| Compound | Space group | Functional | Mean Nb–neighbor distance (7 nearest neighbors) [angstrom] |
|---|---|---|---|
| monoclinic PdNb₂S₄Se₂ | C2/m | r2SCAN+D3(BJ) | 2.541 |